First-principles data

Task: estimate the LAK on r²SCAN geometries result for an In atom (bonded to 5 O and 1 H; to 6 O without the defect; 2.24 Å from the defect) at an O vacancy holding two H (charge +2; as one H on metal and a hydroxyl; the missing O was bonded to 3 In and 1 Zn; nearest metals Zn at 1.9 Å, In at 2.2 Å, In at 2.2 Å, In at 2.7 Å and Zn at 3.3 Å) in amorphous indium-zinc oxide (1:1 In:Zn) (remark: such values missed their lab check, which had only other elements; a learned potential made the glass; the structure isn't a minimum in HSE06).
Answer: nuclear quadrupole interaction constant C_Q(¹¹⁵In) -164 MHz

Task: estimate the hybrid DFT (HSE06) result for a tungsten interstitial (Wᵢ) in zircon (ZrSiO₄) (remark: a lower state may be missing; spin-orbit coupling matters here, and is left out; less sure for a partly filled d or f shell; a charge may not be stable; the host's gap may be too narrow; this method missed its lab check).
Answer: charge-state transition level (+/0) referenced to the VBM 5.12 eV, donor ionization energy (+/0) 1.33 eV, acceptor ionization energy (0/-) 5.28 eV, charge-state transition level (0/-) under the CBM 1.17 eV, charge-state transition level (-/2-) referenced to the VBM 5.34 eV and charge-state transition level (-/2-) under the CBM 1.11 eV

Q: What does ωB97M-V//ωB97X-D3(BJ) give for gaseous CHCl3 (name: trichloromethane)?
A: The weight of Cl-centered 3p orbitals in the vertical-ionization hole orbital is 100 % and the root-mean-square (RMS) radius of the orbital from which the electron is removed in vertical ionization is 2.0 Å.

Task: estimate the r²SCAN+rVV10 result for ZrO₂ in the tetragonal P42/nmc structure with Ba replacing 3.12% of the cations, charge-balanced by vacancies on 1.56% of the O sites (-3% biaxial strain relative to the polar phase's (111) plane, lowest-energy orientation for this phase, one Zr₃₁BaO₆₃ SQS cell) (remark: the tetragonal cell is distorted, and is tetragonal only on average).
Answer: effective coordination number of barium 7.2, mean bond length around Ba 2.584 Å, effective coordination number of zirconium 6.3, mean bond length around Zr 2.134 Å, effective coordination number of oxygen 3.2 and mean bond length around O 2.138 Å

Q: What does DFT (r2SCAN) give for an In atom (bonded to 5 O; 3.85 Å from the defect) at an O vacancy holding one H (charge -1; as H on metal; the missing O was bonded to 4 In; nearest metals Ga at 1.6 Å, In at 2.2 Å, In at 2.3 Å, In at 2.6 Å and In at 3.7 Å) in amorphous In-Ga oxide (In:Ga = 3:1) (remark: not checked against measurements; a learned potential made the glass; it may ionize in a larger cell; metals trap two of the electrons, and in HSE06 such forms are almost never as stable as charge +1; without the cell's charged background, about 0.2 eV higher per unit of positive charge; with the core hole its sign may differ)?
A: The ΔEB(In 1s, initial state) with respect to the pristine-film In average is 0.54 eV and the defect-induced initial-state shift in the In 1s binding energy of the same atom is 0.41 eV.

Q: What does rev-vdW-DF2 give for the reaction cyclo[CH2CHCHCHCHCHCHCH]* → cyclo[CCHCH2CHCHCHCHCH]* + H* on Cu(111) (remark: this method missed its lab check)?
A: The ETS − EIS, with the adsorbed reactant as initial state is 1.50 eV.

Q: What does r²SCAN+rVV10 give for zinc blende Ga0.75Sc0.25N with In on 8.33% of the cation sites (stress-free, one quasi-random Ga32Sc12In4N48 cell)?
A: The effective coordination number of nitrogen is 3.9 and the mean bond length around N is 1.994 Å.

Task: estimate the hybrid DFT (HSE06) result for a phosphorus dopant on a nitrogen site (P_N) in beta-Si₃N₄ (charge +1, spin 1/2, on the N site with 3 Si at a mean 1.73 Å, about C3h symmetry, nucleus: P with 3 Si at 2.12 to 2.13 Å, part of the defect and with the most spin) (remark: this charge is never the stable one; the isotropic part lacks core polarization).
Answer: ³¹P Fermi contact hyperfine constant 258 MHz and axial hyperfine parameter b of phosphorus-31 (with A∥ = a + 2b) 264 MHz

Q: What does ωB97M-V/C-PCM//B3LYP-D4 give for the wet-etch step in which NH₃ in water breaks the Si-O bond of the SiO₂ cluster model Si(OSiH₃)F₂-OSiH₃ (microsolvated by 3 extra waters, 1 mol/L etchant, associative route) (remark: this method missed its lab check)?
A: The G(reactant complex) − G(separated reactants) at 25 °C is 35.5 kJ mol⁻¹, the Gibbs free energy change at 25 °C from the separated reactants to transition state 1 (Si-N bond-forming step) is 56.3 kJ mol⁻¹, the free energy of intermediate 1 (adduct) at 25 °C with respect to the separated reactants is 19.4 kJ mol⁻¹, the ΔG(separated reactants → transition state 2) for forming the Si–O bond at 25 °C is 42.3 kJ mol⁻¹, the Gibbs energy ΔG of the 2nd intermediate (addition complex) relative to the infinitely separated reactants at 25 °C is 25.6 kJ mol⁻¹ and the Gibbs energy ΔG of transition state 3 (involving 3 hydrogen transfers) at 25 °C referenced to the reactants at infinite separation is 57.7 kJ mol⁻¹.

Task: estimate the LAK on r²SCAN geometries result for an O atom (bonded to 3 In and 1 Ga; 3.27 Å from the defect) at an O vacancy holding one H (charge +1; as H on metal; the missing O was bonded to 1 In, 1 Ga and 2 Zn; nearest metals Ga at 1.9 Å, Zn at 2.3 Å, Zn at 2.4 Å, In at 2.5 Å and Zn at 3.2 Å) in InGaZnO₄ in the amorphous phase (remark: such values missed their lab check; a learned potential made the glass).
Answer: C_Q(¹⁷O) -2.54 MHz

Task: estimate the r²SCAN on r²SCAN+rVV10 geometries result for the reaction Si-O + CH3OH → Si-OCH3 + H-O of one molecule with one Si-O bond in low-k organosilicate glass (SiCOH) with a 2:3 CH3:Si ratio (Si₂₇C₁₈O₄₅H₅₄ supercell) (at the bond with the most stable TS found) (remark: barely checked against measurements; the glass is a bond-switching model; probably about 0.2 eV too low, to judge by coupled cluster on molecules).
Answer: Ea (from the molecule's lowest state next to the bond) 1.27 eV

Task: estimate the PBE0-D3(BJ)//ωB97X-D3(BJ) result for the gas-phase dissociative electron attachment e⁻ + SbO2F → SbOF⁻ + O (remark: not checked against measurements).
Answer: minimum energy thermochemically required for the reaction at 0 K 0.27 eV